First-principles data

Within rMS-RPBEl, SrMg₂Au₂Sn₂ (space group R3̄m) is found to have a formation energy per atom of -0.58 eV atom⁻¹.
Within HSE06 hybrid DFT, Ag4Au4Al (space group Cm) (-2% biaxial strain in the (001) plane) is found to have a density of states within about 0.2 eV of the Fermi energy of 0.241 states/eV per atom, an energy relative to the unstrained structure of 3.852 meV per atom and an average in-plane normal stress (+ tensile, − compressive) of -1.730 GPa.
Within HSE06 hybrid DFT, InBiSe₂ (space group P4/mmm) (remark: doubtful) is found to have a density of states within about 0.2 eV of the Fermi energy of 0.378 states/eV per atom and an avg. Fermi velocity vF of 5.338 10⁵ m/s.
SnPt2S2Se4 (space group P3m1) (+1.5% uniaxial strain along [0001]) was studied in DFT-LDA, where its density of states within about 0.2 eV of the Fermi energy equals 0.110 states/eV per atom.
Within mBEEF, Mn2CrTe6 (space group C2/m) is found to have a density of states within about 0.2 eV of the Fermi energy of 0.339 states/eV per atom, a spin polarisation near the Fermi level of 47.72 % and a highest spin moment of any atom of 3.556 μ_B.
Within DFT (PBEsol), VIr (space group P4/mmm) (at the lattice parameters of VCu) is found to have a bulk modulus B0 of 480 GPa.
Within MVS, Fe₃Pt₄Cu (space group P4/mmm) is found to have a density of states within about 0.2 eV of the Fermi energy of 0.579 states/eV per atom, a spin polarisation near the Fermi level of -52.31 % and a highest spin moment of any atom of 3.232 μ_B.
Ti₄TaCu₅ (space group P4/mmm) was studied in PET-OMat-S (machine-learned potential), where its formation energy per atom equals -0.02 eV atom⁻¹.